First-principles data

ordered Sn0.5Si0.5O2 (010) (space group Cmmm, no. 65), 9.8 Å slab / HSE06@PBE / calculated band gap 2.9 eV
In2AlP2As (space group P3m1), (11-20) surface, 8.2 Å film / PBEsol / electron affinity 4.1 eV
ordered Ge0.25Si0.75 (space group R3, no. 146), neutral silicon vacancy defect (site 3 of 5), 24-atom supercell / r2SCAN (remark: doubtful: the moment doesn't fit the electron count, so bands are partly filled on this k-mesh) / calculated gap between filled and empty levels 0.000 eV
Li4NiPdAs4 (space group C2/m, no. 12) / PBEsol / volume 17 Å³/atom
MgHg4Te5 (space group I-4m2), (100) surface, 4.6 Å film / PBE (remark: doubtful: it includes the strain energy of another functional's geometry) / surface energy 0.2 J/m2
ordered Ga0.5Al1.5BN3 (space group Cm, no. 8) / PET-OMAD-S (machine-learned potential) / bulk modulus 169 GPa
TaW2C3 (space group P-6m2), neutral Ta-on-W antisite, 24-atom cell, from the pure elements / PBEsol / formation energy 0.1 eV
Al2InGa3Sb6 (space group Cm, no. 8) / r2SCAN / hole mass (harmonic mean over directions) 0.085 m_e
NbWTe4, 2D sheet / PBE (remark: doubtful) / density of states within about 0.4 eV of the Fermi level 0.560 states/eV per atom
Ti2SiTe6 (space group C2/m) / PET-OMat-S (machine-learned potential) / volume 29 Å³/atom
CdZn2O3 (space group P3m1, no. 156), neutral oxygen vacancy defect (next to 4 Zn), supercell size: 24 atoms, reference: pure elements / PBE+D3(BJ) (remark: doubtful: it includes the strain energy of another functional's geometry) / formation energy 3.9 eV
Pb4SnS2Te3 (space group R-3m, no. 166) / PBEsol / formation energy -0.4 eV/atom
ordered Hg0.4Mg0.3Zn0.3S0.4Te0.6 (space group Pm, no. 6) / PBEsol / energy of mixing from Hg2Zn3S2Te3 and Hg2Mg3S2Te3 in the Cm structure 6.171 meV/atom
LaAu (space group Cmcm), (010) surface, 22.7 Å film / PBEsol / density of states within about 0.2 eV of the Fermi level 0.868 states/eV per atom
ordered Ga0.5Sc0.5N (11-20) (space group R3m, no. 160), 6.6 Å slab / PBE / electron affinity 2.6 eV
AlCu (space group P-6m2), Li substituting for Cu, 1 in 18 / r2SCAN (remark: doubtful) / density of states within about 0.4 eV of the Fermi level 0.208 states/eV per atom